splitting of Rh(CH<sub>2</sub>CHCH<sub>2</sub>)(CO)* into co-products Rh(CH<sub>2</sub>CHCH<sub>2</sub>)* and CO* on the (100) face of rhodium by harmonic transition-state theory on r2SCAN+rVV10//rev-vdW-DF2 (remark: the same calculation in rev-vdW-DF2 missed its lab check on barriers) → log10(k<sub>1</sub>/s⁻¹), forward step, T = 200 °C 10.6, log10(k<sub>1</sub>/s⁻¹), forward step, T = 300 °C 10.9, log10(k<sub>1</sub>/s⁻¹), forward step, T = 400 °C 11.1, lg(k<sub>rev</sub>/s⁻¹) at 300 °C, site-normalised, unit coverages 11.2